Calculated properties

r²SCAN run on Ni3Sb in contact with AlN (10-10) finished: specific interface energy γ_i = 1.92 J/m^2
r²SCAN run on Ca5Sb3 on α-Ga2O3(0001) finished: specific interface energy γ_i = -0.70 J/m^2
r²SCAN run on GdSi2 in contact with Si (100), with interfacial B finished: specific interface energy γ_i = 0.80 J/m^2
r²SCAN run on TiGa3 in contact with c-BN (110) finished: specific interface energy γ_i = 3.37 J/m^2
r²SCAN run on Zr3Cu4Si2 in contact with β-Ga2O3 (001) finished: specific interface energy γ_i = -1.93 J/m^2
r²SCAN run on LaSi2 on SiGe(001) finished: specific interface energy γ_i = 0.76 J/m^2
r²SCAN run on Mg2Au on 3C-SiC(001) finished: specific interface energy γ_i = 1.90 J/m^2
r²SCAN run on ZrAl3 in contact with Ga2AsP (110) finished: specific interface energy γ_i = 1.03 J/m^2